Relaxed structures from a DFT study of these cases:
- the reaction Zn* + THF(g) → Zn(THF)* at a top Zn atom (originally bonded to 5 F) on ZnF2(110)
- the reaction Zn(THF)* + 2 F* → Zn vacancy + ZnF2(THF)(g) at a top Zn atom (originally bonded to 5 F) on ZnF2(110)
- the reaction Zn* + 2 F* → Zn vacancy + ZnF2(g) at a top Zn atom (originally bonded to 5 F) on ZnF2(110)
- the reaction Zn* + 2 F* + THF(g) → Zn vacancy + ZnF2(THF)(g) at a top Zn atom (originally bonded to 5 F) on ZnF2(110)
- the vacancy left by removing a top Zn atom (originally bonded to 5 F) and 2 F on ZnF2(110)
- the etch reaction ZnF2(s) + THF(g) → ZnF2(THF)(g) of bulk ZnF2 (P42/mnm)
- a top Zn atom (originally bonded to 5 F) carrying 1 THF on ZnF2(110)

They can include metastable forms and reference structures, such as a clean host or a free molecule. Learned potentials proposed many of the starting structures, and made any amorphous part.

A slab (C4F96H8OZn48), relaxed in r2SCAN+rVV10 with the first 40 atoms held:
157
Lattice="13.2354 0 0 6.6177 12.4841 0 0 0 30" pbc="T T F"
F 0.038 0 6
F 6.654 0 6
F 6.655 3.121 6
F 13.273 3.121 6
F 6.655 6.242 6
F 13.272 6.242 6
F 6.656 9.364 6
F 13.272 9.363 6
F 4.474 1.561 6.997
F 11.092 1.561 6.997
F 4.474 4.682 6.997
F 11.091 4.682 6.997
F 4.474 7.803 6.997
F 11.091 7.803 6.997
F 11.091 10.924 6.997
F 17.709 10.924 6.997
Zn 6.56 1.561 7.133
Zn 13.178 1.561 7.133
Zn 6.56 4.682 7.133
Zn 13.178 4.682 7.133
Zn 6.56 7.803 7.133
Zn 13.178 7.803 7.133
Zn 6.56 10.924 7.133
Zn 13.178 10.924 7.133
F 2.024 1.561 7.246
F 8.642 1.561 7.245
F 8.642 4.682 7.246
F 15.259 4.682 7.246
F 8.642 7.803 7.246
F 15.259 7.803 7.245
F 8.642 10.924 7.246
F 15.259 10.924 7.246
Zn 3.267 0 7.312
Zn 9.885 0 7.311
Zn 3.267 3.121 7.311
Zn 9.884 3.121 7.311
Zn 9.884 6.242 7.312
Zn 16.502 6.242 7.311
Zn 9.884 9.363 7.312
Zn 16.502 9.363 7.311
F 6.458 0 8.56
F 13.075 0.001 8.56
F 6.463 3.124 8.559
F 13.079 3.122 8.556
F 6.461 6.242 8.558
F 13.078 6.242 8.557
F 6.463 9.361 8.559
F 13.081 9.364 8.56
F 3.412 -0.001 9.261
F 10.029 -0.001 9.26
F 3.406 3.118 9.263
F 10.021 3.154 9.268
F 3.41 6.242 9.263
F 10.012 6.241 9.288
F 10.019 9.334 9.269
F 16.643 9.368 9.264
F 1.325 1.555 10.432
F 7.936 1.555 10.428
F 14.562 4.68 10.432
F 14.563 7.807 10.428
F 7.936 10.931 10.431
F 14.56 10.928 10.439
Zn 9.928 1.569 10.524
Zn 13.238 3.119 10.546
F 7.939 4.685 10.47
Zn 6.615 6.243 10.548
Zn 13.236 6.245 10.548
F 7.939 7.799 10.465
Zn 9.928 10.915 10.531
Zn 6.616 -0.001 10.563
Zn 13.234 0.001 10.563
Zn 3.31 1.557 10.555
Zn 6.623 3.118 10.554
Zn 3.311 4.68 10.552
Zn 9.929 4.711 10.63
Zn 9.928 7.775 10.624
Zn 16.546 7.806 10.553
Zn 6.623 9.366 10.553
Zn 13.237 9.365 10.559
Zn 16.545 10.926 10.558
F 5.295 1.559 10.676
F 11.917 1.562 10.675
F 5.296 4.675 10.673
F 11.923 4.68 10.693
F 5.295 7.81 10.672
F 11.921 7.805 10.687
F 11.916 10.923 10.679
F 18.531 10.926 10.679
F 9.837 0.008 11.844
F 9.815 3.09 11.834
F 16.457 6.242 11.848
F 9.816 9.389 11.84
F 9.833 12.48 11.846
F 3.216 3.119 11.851
F 16.449 9.364 11.853
F 9.859 6.247 11.96
F 13.434 3.097 12.547
F 6.726 6.247 12.547
F 13.44 6.251 12.539
F 0.152 0.001 12.571
F 6.769 0.002 12.57
F 6.745 3.096 12.559
F 6.757 9.385 12.557
F 13.419 9.38 12.56
Zn 3.355 0.004 13.794
Zn 3.352 3.121 13.799
Zn 9.962 3.107 13.78
F 11.248 4.614 13.756
Zn 3.364 6.244 13.795
F 11.247 7.867 13.801
Zn 9.972 9.375 13.786
Zn 16.578 9.362 13.802
Zn 16.596 12.479 13.791
F 4.597 1.565 13.899
F 11.219 1.552 13.89
F 4.599 4.677 13.883
Zn 6.684 4.677 13.94
Zn 13.31 4.678 13.903
F 4.597 7.811 13.878
Zn 6.683 7.812 13.938
F 11.22 10.937 13.89
F 17.835 10.917 13.895
Zn 6.679 1.562 13.998
Zn 13.296 1.561 13.992
F 8.735 4.633 14.035
Zn 10.036 6.24 14.018
Zn 13.291 7.814 13.973
Zn 6.68 10.924 14.001
Zn 13.297 10.929 13.994
F 8.763 1.543 14.133
F 2.145 1.563 14.13
F 15.387 4.685 14.122
F 8.749 7.844 14.074
F 15.383 7.794 14.134
F 8.763 10.937 14.129
F 15.384 10.927 14.124
F 6.593 0.005 15.14
F 13.209 0.004 15.14
F 6.605 3.138 15.133
F 13.203 3.145 15.111
F 6.569 6.244 15.095
F 13.182 6.225 15.081
F 6.6 9.348 15.128
F 13.235 9.366 15.133
H 11.655 4.696 16.087
O 10.19 6.167 16.052
H 8.298 6.964 16.318
H 9.585 3.417 16.368
C 10.898 5.103 16.746
H 7.717 4.707 16.816
C 9.037 6.43 16.905
C 9.799 4.141 17.163
C 8.573 5.055 17.39
H 11.389 5.56 17.61
H 9.394 7.057 17.726
H 10.081 3.569 18.046
H 8.283 5.095 18.44

A slab (C4F96H8OZn48), relaxed in r2SCAN+rVV10 with the first 40 atoms held:
157
Lattice="13.2354 0 0 6.6177 12.4841 0 0 0 30" pbc="T T F"
F 0.038 0 6
F 6.654 0 6
F 6.655 3.121 6
F 13.273 3.121 6
F 6.655 6.242 6
F 13.272 6.242 6
F 6.656 9.364 6
F 13.272 9.363 6
F 4.474 1.561 6.997
F 11.092 1.561 6.997
F 4.474 4.682 6.997
F 11.091 4.682 6.997
F 4.474 7.803 6.997
F 11.091 7.803 6.997
F 11.091 10.924 6.997
F 17.709 10.924 6.997
Zn 6.56 1.561 7.133
Zn 13.178 1.561 7.133
Zn 6.56 4.682 7.133
Zn 13.178 4.682 7.133
Zn 6.56 7.803 7.133
Zn 13.178 7.803 7.133
Zn 6.56 10.924 7.133
Zn 13.178 10.924 7.133
F 2.024 1.561 7.246
F 8.642 1.561 7.245
F 8.642 4.682 7.246
F 15.259 4.682 7.246
F 8.642 7.803 7.246
F 15.259 7.803 7.245
F 8.642 10.924 7.246
F 15.259 10.924 7.246
Zn 3.267 0 7.312
Zn 9.885 0 7.311
Zn 3.267 3.121 7.311
Zn 9.884 3.121 7.311
Zn 9.884 6.242 7.312
Zn 16.502 6.242 7.311
Zn 9.884 9.363 7.312
Zn 16.502 9.363 7.311
F 13.076 0.003 8.559
F 6.463 3.122 8.56
F 13.082 3.123 8.56
F 6.463 6.242 8.562
F 13.08 6.242 8.559
F 6.463 9.363 8.561
F 13.082 9.362 8.559
F 13.076 12.482 8.559
F 3.412 0.007 9.26
F 3.404 3.121 9.265
F 10.027 3.147 9.262
F 3.404 6.242 9.265
F 10.019 6.242 9.282
F 10.027 9.34 9.264
F 16.64 9.364 9.265
F 16.649 12.476 9.259
F 1.326 1.56 10.438
F 7.935 1.554 10.425
F 14.562 4.68 10.441
F 14.562 7.804 10.441
F 7.936 10.932 10.427
F 14.562 10.925 10.437
Zn 9.928 1.558 10.519
F 7.938 4.685 10.467
F 7.939 7.8 10.462
Zn 9.928 10.926 10.525
Zn 0.001 0.001 10.562
Zn 6.618 -0.001 10.563
Zn 3.311 1.565 10.56
Zn 6.622 3.119 10.56
Zn 13.238 3.119 10.558
Zn 3.312 4.682 10.556
Zn 9.928 4.703 10.609
Zn 6.616 6.243 10.563
Zn 13.237 6.242 10.553
Zn 9.93 7.784 10.607
Zn 16.548 7.802 10.556
Zn 6.624 9.365 10.561
Zn 13.239 9.366 10.556
Zn 16.547 10.919 10.561
F 5.296 1.558 10.678
F 11.918 1.56 10.679
F 5.295 4.678 10.673
F 11.923 4.681 10.692
F 5.295 7.809 10.672
F 11.924 7.804 10.692
F 11.918 10.924 10.68
F 18.532 10.926 10.682
F 3.214 0.002 11.847
F 9.829 0 11.843
F 9.812 3.084 11.813
F 9.81 9.399 11.821
F 3.222 3.126 11.861
F 9.842 6.246 11.927
F 16.464 6.242 11.858
F 16.457 9.358 11.86
F 0.162 0.001 12.568
F 6.778 0 12.569
F 6.736 3.1 12.565
F 13.434 3.099 12.561
F 6.72 6.247 12.566
F 13.445 6.243 12.552
F 6.75 9.381 12.564
F 13.432 9.386 12.559
F 11.252 4.608 13.724
F 11.25 7.871 13.727
Zn 3.351 0.017 13.794
Zn 3.356 3.132 13.81
Zn 9.98 3.094 13.753
Zn 3.36 6.242 13.806
Zn 9.977 9.391 13.762
Zn 16.597 9.354 13.809
Zn 16.584 12.469 13.791
F 11.223 1.538 13.873
F 4.598 1.568 13.904
F 4.6 4.683 13.925
Zn 13.288 4.68 13.947
Zn 10.009 6.243 13.946
F 4.601 7.798 13.922
Zn 13.291 7.804 13.942
F 11.222 10.946 13.878
F 17.832 10.921 13.889
Zn 6.683 1.561 13.998
Zn 13.297 1.566 13.994
F 8.749 4.611 14
Zn 6.697 4.679 13.979
Zn 6.702 7.808 13.989
Zn 6.682 10.929 13.993
Zn 13.297 10.92 13.993
F 8.769 1.538 14.127
F 2.146 1.578 14.141
F 15.374 4.691 14.135
F 15.375 7.796 14.132
F 8.757 7.878 14.057
F 8.767 10.95 14.129
F 15.382 10.906 14.14
F 13.211 0.008 15.137
F 6.623 3.123 15.143
F 13.18 3.14 15.135
F 6.651 6.241 15.13
F 13.138 6.243 15.108
F 13.175 9.344 15.13
F 6.59 9.37 15.137
F 13.215 12.479 15.136
O 10.186 6.181 15.934
H 11.237 7.958 16.171
H 11.273 4.442 16.277
H 9.488 4.323 16.492
C 10.376 4.933 16.665
C 10.583 7.317 16.762
H 9.667 7.847 17.039
H 12.336 6.527 17.713
C 11.285 6.696 17.953
C 10.554 5.362 18.107
H 9.583 5.5 18.587
H 11.125 4.626 18.673
H 11.22 7.328 18.838

A slab (C4F96H8OZn48), relaxed in r2SCAN+rVV10 with the first 40 atoms held:
157
Lattice="13.2354 0 0 6.6177 12.4841 0 0 0 30" pbc="T T F"
F 0.038 0 6
F 6.654 0 6
F 6.655 3.121 6
F 13.273 3.121 6
F 6.655 6.242 6
F 13.272 6.242 6
F 6.656 9.364 6
F 13.272 9.363 6
F 4.474 1.561 6.997
F 11.092 1.561 6.997
F 4.474 4.682 6.997
F 11.091 4.682 6.997
F 4.474 7.803 6.997
F 11.091 7.803 6.997
F 11.091 10.924 6.997
F 17.709 10.924 6.997
Zn 6.56 1.561 7.133
Zn 13.178 1.561 7.133
Zn 6.56 4.682 7.133
Zn 13.178 4.682 7.133
Zn 6.56 7.803 7.133
Zn 13.178 7.803 7.133
Zn 6.56 10.924 7.133
Zn 13.178 10.924 7.133
F 2.024 1.561 7.246
F 8.642 1.561 7.245
F 8.642 4.682 7.246
F 15.259 4.682 7.246
F 8.642 7.803 7.246
F 15.259 7.803 7.245
F 8.642 10.924 7.246
F 15.259 10.924 7.246
Zn 3.267 0 7.312
Zn 9.885 0 7.311
Zn 3.267 3.121 7.311
Zn 9.884 3.121 7.311
Zn 9.884 6.242 7.312
Zn 16.502 6.242 7.311
Zn 9.884 9.363 7.312
Zn 16.502 9.363 7.311
F 6.463 -0.001 8.559
F 13.081 0.003 8.559
F 6.465 3.123 8.559
F 13.084 3.122 8.561
F 6.466 6.242 8.561
F 13.083 6.243 8.561
F 6.466 9.361 8.561
F 13.084 9.362 8.559
F 3.406 0.009 9.26
F 3.401 3.121 9.266
F 10.017 3.145 9.264
F 3.399 6.243 9.265
F 10.008 6.244 9.283
F 10.02 9.337 9.263
F 16.633 9.364 9.265
F 16.641 12.478 9.26
F 1.324 1.563 10.447
F 7.935 1.556 10.435
F 14.56 4.68 10.446
F 7.935 10.93 10.433
F 14.56 10.924 10.445
Zn 9.928 1.559 10.526
F 7.933 4.686 10.478
F 7.935 7.799 10.481
F 14.559 7.804 10.451
Zn 9.928 10.927 10.52
Zn 0.001 0.002 10.562
Zn 6.619 0 10.564
Zn 3.309 1.566 10.563
Zn 6.617 3.119 10.557
Zn 13.233 3.121 10.563
Zn 3.307 4.683 10.556
Zn 9.925 4.701 10.607
Zn 6.609 6.244 10.559
Zn 13.232 6.241 10.559
Zn 9.926 7.782 10.613
Zn 16.543 7.803 10.556
Zn 6.618 9.367 10.561
Zn 13.234 9.365 10.555
Zn 16.545 10.92 10.561
F 5.294 1.557 10.672
F 11.916 1.558 10.671
F 5.291 4.677 10.665
F 11.918 4.681 10.684
F 5.291 7.809 10.663
F 11.92 7.804 10.688
F 11.918 10.928 10.669
F 18.529 10.93 10.669
F 3.22 0.001 11.845
F 9.834 -0.001 11.847
F 9.83 3.087 11.823
F 9.83 9.403 11.817
F 3.228 3.128 11.863
F 9.859 6.236 11.929
F 16.468 6.243 11.859
F 16.467 9.359 11.863
F 0.152 0 12.568
F 6.77 0.003 12.571
F 6.72 3.099 12.561
F 13.403 3.107 12.566
F 6.681 6.243 12.564
F 13.422 6.235 12.559
F 6.711 9.39 12.564
F 13.414 9.387 12.559
Zn 3.352 0.016 13.793
Zn 3.35 3.132 13.813
Zn 9.982 3.093 13.766
F 11.235 4.614 13.816
Zn 3.34 6.243 13.808
F 11.237 7.864 13.764
Zn 9.982 9.391 13.76
Zn 16.599 9.354 13.812
Zn 16.582 12.469 13.796
F 11.22 1.534 13.889
F 4.597 1.572 13.912
F 4.593 4.691 13.942
Zn 13.284 7.809 13.94
F 11.222 10.949 13.885
F 17.831 10.918 13.911
Zn 6.679 1.562 14
Zn 13.296 1.561 13.992
F 8.735 4.609 13.982
Zn 6.68 4.678 13.955
Zn 13.273 4.681 13.989
Zn 9.984 6.242 13.953
F 4.598 7.789 13.95
Zn 6.689 7.806 13.98
F 8.727 7.887 13.954
Zn 6.682 10.923 13.997
Zn 13.297 10.924 13.996
F 8.763 1.541 14.123
F 2.146 1.571 14.125
F 15.368 4.688 14.129
F 15.371 7.807 14.117
F 8.767 10.945 14.125
F 15.379 10.909 14.132
F 6.6 -0.001 15.141
F 13.219 0 15.137
F 6.615 3.134 15.137
F 13.217 3.121 15.141
F 6.709 6.234 15.135
F 13.166 6.263 15.117
F 13.182 9.35 15.13
F 6.61 9.359 15.144
O 10.058 6.333 15.951
H 11.47 7.794 16.343
H 8.5 5.034 16.386
H 9.757 8.341 16.371
C 10.458 7.545 16.655
C 9.402 5.403 16.869
H 10.105 4.586 17.057
H 8.195 6.773 17.997
C 9.135 6.228 18.111
C 10.319 7.194 18.122
H 11.223 6.692 18.473
H 10.15 8.078 18.735
H 9.076 5.611 19.006
